Computed values

B3LYP-D4/C-PCM with 12 explicit outer waters predicts that TiCl₄(OH)(H₂O)²⁻ (aq) (geometry: octahedral, multiplicity: 2) has an average bond distance r(Ti–Cl) of 2.524 Å, a d_avg(Ti–OH) of 1.891 Å, an average Ti–OH₂ bond length of 2.167 Å, a number of solute–outer water hydrogen bonds with the solute as donor of 3 and a count of accepted hydrogen bonds from outer-sphere water of 11.